{"compound": "L10 MnGa", "space_group": "P4/mmm", "system": "(110) surface, 9.6 Å film", "method": "DFT (PBE)", "surface energy σ [J/m^2]": 1.41}
{"compound": "InAlO3", "space_group": "C2/m", "system": "(001) face, t_film = 11.7 Å", "method": "SevenNet-0 (machine-learned potential)", "surface energy σ [J/m^2]": 1.31}
{"compound": "Ga3AlIn2N6", "space_group": "P31m", "system": "(10-10) face, t_film = 14.8 Å", "method": "r2SCAN meta-GGA", "remark": "doubtful: it includes the strain energy of another functional's geometry", "surface energy σ [J/m^2]": 1.66}
{"compound": "ordered Ga0.5In0.5Sb", "space_group": "P3m1", "system": "(11-20) face, t_film = 8.8 Å", "method": "AM05", "remark": "doubtful: it includes the strain energy of another functional's geometry", "surface energy σ [J/m^2]": 0.32}
{"compound": "CoNi2Si6", "space_group": "Immm", "system": "(001) face, t_film = 11.3 Å", "method": "DFT (PBEsol)", "surface energy σ [J/m^2]": 1.58}
{"compound": "WMo2C3", "space_group": "P-6m2", "system": "(11-20) face, t_film = 8.6 Å", "method": "PET-OMat-S (machine-learned potential)", "surface energy σ [J/m^2]": 3.54}
{"compound": "wurtzite InAs", "space_group": "P63mc", "system": "(11-20) face, t_film = 4.3 Å", "method": "r2SCAN meta-GGA", "surface energy σ [J/m^2]": 0.44, "measured": "InAs (F-43m): surface energy = 0.43 J/m² (single crystal, (110) face, indentation)"}
{"compound": "vacancy-ordered double perovskite Cs2SnCl6", "space_group": "Fm-3m", "system": "(110) surface, 3.7 Å film", "method": "r2SCAN meta-GGA", "surface energy σ [J/m^2]": 0.14}
{"compound": "NaMgF3", "space_group": "Pnma", "system": "(001) face, t_film = 10.7 Å", "method": "PET-OMat-S (machine-learned potential)", "surface energy σ [J/m^2]": 0.63}
{"compound": "PtCuAl4", "space_group": "I422", "system": "(100) face, t_film = 6.1 Å", "method": "DFT (PBE)", "surface energy σ [J/m^2]": 1.31}
{"compound": "VW2Si6", "space_group": "Fmmm", "system": "(001) face, t_film = 6.8 Å", "method": "RPBE", "remark": "doubtful: it includes the strain energy of another functional's geometry", "surface energy σ [J/m^2]": 2.11}
{"compound": "ScCu3In2O6", "space_group": "C2/m", "system": "(010) face, t_film = 14.8 Å", "method": "SevenNet-0 (machine-learned potential)", "surface energy σ [J/m^2]": 0.73}